DFT results

* 4H-silicon carbide, iridium-on-silicon substitution, 4H polytype, charge -1, spin 1, on the hexagonal site of Si, about Cs symmetry, nucleus: Si with 4 C at 1.85 to 1.90 Å, 3.08 Å from the atom with the most spin, mean of 2 alike: DD-PBE0 on HSE06 geometries (remark: the ground state is unsure) net spin on the atom (in its Voronoi cell) 0.040 electrons
* uncovered (110) face of molybdenum, band of the in-plane vibration of H bonded to three Mo (the highest in wavenumber of 3 such; 2 modes per cell) at the reacting site after the step SiH2* → SiH* + H* (earlier: SiH4 dissociates at its bond to H, then the fragment gives H to the face), 1.1 nm² cell: GGA-PBEsol (remark: not checked against measurements; the product may have lower forms) infrared intensity (per cell, field normal to the surface) 0.3 km/mol